hexagonal Au3Sn2In in P-6m2 was studied in hybrid DFT (HSE06), where its formation energy per atom equals 0.07 eV/atom.

Within DFT (r2SCAN), Na4BeAs2 in R-3m is found to have a calculated min. direct gap of 1.267 eV.

orthorhombic Hf4CN in Cmmm was studied in DFT (PBEsol), where its formation energy per atom equals -1.01 eV/atom.

NbAl2Mn3 in P4/mmm was studied in rev-vdW-DF2+SOC, where its calculated VBM–CBM gap equals 0.00 eV.

Within DFT (r2SCAN), monoclinic Mg6S5Te in Cm is found to have an electron effective mass of 0.28 m_0.

Within DFT (r2SCAN), rhombohedral CdZr2N in R-3m is found to have a mean atomic volume of 17.5 A^3/atom.

monoclinic ordered Sn0.4Si0.3Ge0.3 in Cm was studied in DFT (r2SCAN), where its largest normal-mode wavenumber at the simulation cell's Brillouin-zone center equals 384.0 cm^-1 and its energy relative to the composition-weighted average of Sn2Si3 and Sn2Ge3 in their C2/m forms equals 7.016 meV atom⁻¹.

Within DFT (PBEsol), monoclinic PbSnSSe in P2/m (biaxially strained by -1.6% in the (010) plane) is found to have a lowest zone-centre optic mode frequency (negative when imaginary) of -40.72 cm^-1.